Hf₂NbO₈Zr (R3m) by MACE-MPA-0 (machine-learned potential) (remark: without LO-TO splitting) => top optical phonon 607 cm-1
InNi₂Sb (P2₁) by DFT (PBE) => volume 16.8 Å³/atom
ClCu₄I₃ (Cm) by GFN1-xTB (tight binding) => hole mass (harmonic mean over directions) 1.166 m_e, shear modulus (Hill average) 16.19 GPa, Young's modulus (Hill average) 44.09 GPa, Poisson's ratio (Hill average) 0.362, longitudinal speed of sound in a polycrystal 3.839 km/s
BaO₆PbTi₂ (P4mm), fixed SrPbTi₂O₆ cell by DFT (PBEsol) => mean distance to the nearest neighbour 2.052 Å, mean distance from the Ba site to its 12 nearest neighbours 2.781 Å
CdIn₂Se₂Te₂ (C2), -1.5% uniaxial deformation along [100] by PBEsol+D3(BJ) => volume 30.0 Å³/atom
CoFe₂Pt₅ (P4/mmm), fixed Fe₂CoNi₅ cell by DFT (PBE) => net moment 0.92 μB/atom
La4B2N5 (C2/m) by DFT (PBEsol) => lattice constant a 12.53 Å, lattice constant b 3.640 Å, lattice constant c 9.090 Å, density 6.721 g/cm³, mean distance to the nearest neighbour 1.939 Å, β of the conventional cell 129.5 °
Ba₂O₆RuTa (P4/mmm) by MACE-MPA-0 (machine-learned potential) => volume 14.0 Å³/atom